DFT results

HISS gives As incorporated on the Te sublattice (site 2 of 2) in BaSrTe2 (barium strontium telluride) (space group R3m) (sublattice concentration 1/14) (remark: doubtful: the run may have ended in a false, metastable or unconverged electronic or spin state) a calculated widest gap near the Fermi level of 1.410 eV, a calculated gap between filled and empty levels of 1.410 eV and a largest spin moment on one atom of 0.649 μB.

SevenNet-l3i5 (machine-learned potential) gives K2NaCuF6 elpasolite (remark: not the ground state) a shear modulus (Hill average) of 23.31 GPa, a Young's modulus (Hill average) of 59.77 GPa, an elastic constant C11 of 87.59 GPa, an elastic constant C12 of 24.81 GPa, an elastic constant C44 of 19.07 GPa and a Poisson's ratio (Hill average) of 0.282.